{"formula": "Mg₂InTaO₆ (magnesium indium tantalum oxide)", "sg": "R3", "xc": "r²SCAN", "vibrational Helmholtz energy A_vib at 50 K [meV atom⁻¹]": 69, "vibrational Helmholtz energy A_vib at 100 K [meV atom⁻¹]": 68, "vibrational Helmholtz energy A_vib at 200 K [meV atom⁻¹]": 61, "vibrational Helmholtz energy A_vib at 298 K [meV atom⁻¹]": 46, "vibrational Helmholtz energy A_vib at 600 K [meV atom⁻¹]": -34, "vibrational Helmholtz energy A_vib at 1000 K [meV atom⁻¹]": -195}
{"formula": "InSiTe₃", "sg": "C2/m", "xc": "r²SCAN+rVV10", "vibrational Helmholtz energy A_vib at 50 K [meV atom⁻¹]": 25, "vibrational Helmholtz energy A_vib at 100 K [meV atom⁻¹]": 19, "vibrational Helmholtz energy A_vib at 200 K [meV atom⁻¹]": -8, "vibrational Helmholtz energy A_vib at 298 K [meV atom⁻¹]": -46, "vibrational Helmholtz energy A_vib at 600 K [meV atom⁻¹]": -205, "vibrational Helmholtz energy A_vib at 1000 K [meV atom⁻¹]": -475}
{"formula": "Cu2MgSnTe4", "sg": "I-4", "xc": "r²SCAN+rVV10", "vibrational Helmholtz energy A_vib at 50 K [meV atom⁻¹]": 23, "vibrational Helmholtz energy A_vib at 100 K [meV atom⁻¹]": 16, "vibrational Helmholtz energy A_vib at 200 K [meV atom⁻¹]": -10, "vibrational Helmholtz energy A_vib at 298 K [meV atom⁻¹]": -47, "vibrational Helmholtz energy A_vib at 600 K [meV atom⁻¹]": -206, "vibrational Helmholtz energy A_vib at 1000 K [meV atom⁻¹]": -477}
{"formula": "CLa₂N₂O₄Si", "sg": "P2₁/c", "xc": "r²SCAN", "vibrational Helmholtz energy A_vib at 50 K [meV atom⁻¹]": 86, "vibrational Helmholtz energy A_vib at 100 K [meV atom⁻¹]": 84, "vibrational Helmholtz energy A_vib at 200 K [meV atom⁻¹]": 75, "vibrational Helmholtz energy A_vib at 298 K [meV atom⁻¹]": 58, "vibrational Helmholtz energy A_vib at 600 K [meV atom⁻¹]": -27, "vibrational Helmholtz energy A_vib at 1000 K [meV atom⁻¹]": -191}